Simulation summary

| compound | case | theory | remark | result |
|---|---|---|---|---|
| bare silicon (001) wafer surface, 2×1 reconstructed | reaction SiH3Cl(g) → SiH2Cl* + H* (dissociative adsorption; SiH2Cl goes to the Ge atom and H to the Si atom) at the two atoms of one dimer (bare Si and bare Ge), 2.36 nm² cell | r²SCAN+rVV10 | not checked against measurements | ΔE_ads before reaction (negative if bound) -0.50 eV; reaction energy from separated reactants to product -2.04 eV |
| α-cristobalite SiO₂(101) with 4.9 Q3 silanols (single Si-OH) per nm² | reaction O-MoCl3(OH)* + H2O → O-MoCl2(OH)2* + HCl (co-reactant's ligand exchange; following O-H* + MoCl5 → O-MoCl4* + HCl and then O-MoCl4* + H2O → O-MoCl3(OH)* + HCl; the grafted Mo is bonded to one O of the surface), 1.63 nm² cell | RPBE//r²SCAN+rVV10 | not checked against measurements | ΔE_ads before reaction (negative if bound) -0.48 eV; energy change on going from the separated reactants to the separated products 0.11 eV; overall reaction energy at the best site found, separated reactants to separated products 0.09 eV; ΔE_rxn from the separated reactants to the adsorbed products, prior to desorption -0.03 eV; product desorption energy 0.14 eV |
| Cl-covered Ge(001)-2×1 | reaction SiCl2(g) + Cl* → SiCl3* (insertion in a surface bond) at a surface Ge atom, 2.56 nm² cell | HSE06-D3(BJ)//r²SCAN+rVV10 | not checked against measurements | ΔE_ads before reaction (negative if bound) -0.38 eV; reaction energy from separated reactants to product -2.29 eV |
| Cl-terminated Si(001)-(2×1) under −1.5% biaxial strain | reaction H(g) + Cl* → HCl(g) (abstraction by a radical) at a surface Si atom, 2.29 nm² cell | rev-vdW-DF2//r²SCAN+rVV10 | not checked against measurements | ΔE_ads before reaction (negative if bound) -0.05 eV; energy change on going from the separated reactants to the separated products -0.50 eV; ΔE_rxn from the separated reactants to the adsorbed products, prior to desorption -0.74 eV; product desorption energy 0.24 eV |
| β-Si3N4(0001) with 6.0 NH2 and 6.0 NH per nm² | reaction N-HfCl3* + N2H4 → N-HfCl2(NHNH2)* + HCl (co-reactant's ligand exchange; following N-H* + HfCl4 → N-HfCl3* + HCl; the grafted Hf is bonded to one N and three NH2 of the surface), 1.50 nm² cell | rev-vdW-DF2//r²SCAN+rVV10 | not checked against measurements | ΔE_ads before reaction (negative if bound) -0.66 eV; energy change on going from the separated reactants to the separated products 0.90 eV; overall reaction energy at the best site found, separated reactants to separated products 0.84 eV; ΔE_rxn from the separated reactants to the adsorbed products, prior to desorption 0.22 eV; product desorption energy 0.67 eV |
| bare bixbyite In2O3(111) | reaction MoO2Cl2 → MoO2Cl* + Cl* (dissociative adsorption), 1.78 nm² cell | rev-vdW-DF2//r²SCAN+rVV10 | not checked against measurements | ΔE_ads before reaction (negative if bound) -1.44 eV; reaction energy from separated reactants to product -2.27 eV; energy of the product at the best site found, relative to the separated reactants -2.55 eV |
| clean Si₀.₂₅Ge₀.₇₅(001)-(2×1) | reaction PH3(g) → PH2* + H* (dissociative adsorption) at the two atoms of one dimer (bare Si and bare Si), 2.51 nm² cell | HSE06-D3(BJ)//r²SCAN+rVV10 | not checked against measurements; one random arrangement of the alloy | ΔE_ads before reaction (negative if bound) -1.39 eV; reaction energy from separated reactants to product -2.34 eV |
| H-covered 4H-SiC(0001̄) with bilayer steps, apart from the reacting sites | reaction SiHCl3(g) → SiHCl2* + Cl* (dissociative adsorption; SiHCl2 goes to the C atom and Cl to the Si atom) at an atom of a step's edge and a top atom bonded to it (bare Si and bare C), 2.62 nm² cell | HSE06-D3(BJ)//r²SCAN+rVV10 | not checked against measurements | ΔE_ads before reaction (negative if bound) -0.65 eV; reaction energy from separated reactants to product -3.70 eV |